First-principles data

compound, symmetry, case, functional, CBM depth below vacuum [eV]
Pb2CaTe3, "Immm, #71", "(010) facet, 6.4 Å film", vdW-DF3-opt1, 3.32
Bi2CaLi2Na2, "R-3m, #166", "(11-20) facet, 4.9 Å film", HSE12, 2.54